Calculated properties

With r2SCAN+rVV10, we obtain for a (110)-oriented Ti₂Ag₅ surface in I4/mmm, tetragonal (thickness t = 10.2 Å) an electronic DOS in a window of about ±0.2 eV centered on the Fermi energy of 0.667 states/eV per atom.